DFT results

NbW2MoSe8 in Pmm2, neutral W vacancy (site 1 of 2), 24-atom cell by PBE+D3(BJ) -> mean radial displacement of the defect's first coordination shell (positive outward) -0.039 Å, largest atomic shift in the host crystal 0.052 Å
trigonal ordered AlAs0.5Sb0.5 in P3m1, No. 156, neutral antimony vacancy, 36-atom host supercell by PBEsol -> mean radial displacement of the defect's first coordination shell (positive outward) -0.182 Å, largest atomic shift in the host crystal 0.921 Å
B2 CoFe in Pm-3m, No. 221, neutral cobalt antisite on the iron site, 32-atom host supercell by PBEsol -> mean radial displacement of the defect's first coordination shell (positive outward) 0.019 Å, largest atomic shift in the host crystal 0.029 Å
Zr2TiPtSi4 in Pm, neutral Pt-on-Si antisite (next to 2 Pt, 3 Si, 1 Ti and 4 Zr), 32-atom cell by r2SCAN -> mean radial displacement of the defect's first coordination shell (positive outward) 0.049 Å, largest atomic shift in the host crystal 0.198 Å
trigonal ordered SnSi1.5Ge0.5C2 in P3m1, No. 156, neutral silicon vacancy (next to 4 C), 40-atom host supercell by PBE -> mean radial displacement of the defect's first coordination shell (positive outward) 0.270 Å, largest atomic shift in the host crystal 0.339 Å
orthorhombic HfPtSi in Pnma, No. 62, neutral platinum antisite on the silicon site, 24-atom host supercell by r2SCAN -> mean radial displacement of the defect's first coordination shell (positive outward) 0.047 Å, largest atomic shift in the host crystal 0.198 Å
trigonal In5GaAs5Sb in P3m1, No. 156, neutral gallium antisite on the indium site (site 5 of 5), 48-atom host supercell by PBEsol -> mean radial displacement of the defect's first coordination shell (positive outward) -0.127 Å, largest atomic shift in the host crystal 0.145 Å
trigonal InGa2Al3N6 in P3m1, No. 156, neutral gallium vacancy (site 1 of 2), 36-atom host supercell by PBEsol -> mean radial displacement of the defect's first coordination shell (positive outward) 0.205 Å, largest atomic shift in the host crystal 0.300 Å
triclinic In2Ga3Al2As7 in P1, No. 1, neutral arsenic vacancy (next to 3 Al and 1 In), 28-atom host supercell by PBEsol -> mean radial displacement of the defect's first coordination shell (positive outward) -0.250 Å, largest atomic shift in the host crystal 1.006 Å
Li2SnWO6 in R3, neutral W vacancy, 40-atom cell by PBEsol -> mean radial displacement of the defect's first coordination shell (positive outward) 0.219 Å, largest atomic shift in the host crystal 0.381 Å
tetragonal scheelite BiVO4 in I41/a, neutral V vacancy, 24-atom cell by r2SCAN -> mean radial displacement of the defect's first coordination shell (positive outward) 0.579 Å, largest atomic shift in the host crystal 0.717 Å
HfTi4Se10 in P-3m1, neutral Ti vacancy (site 1 of 2), 45-atom cell by PBE+D3(BJ) -> mean radial displacement of the defect's first coordination shell (positive outward) -0.111 Å, largest atomic shift in the host crystal 0.147 Å